Simulation summary

[r2SCAN+rVV10] Fe2AuAs (space group Cm): V/N = 14.6 Å³/atom
[DFT-r2SCAN] Zr9C (space group R3m): V/N = 21.8 Å³/atom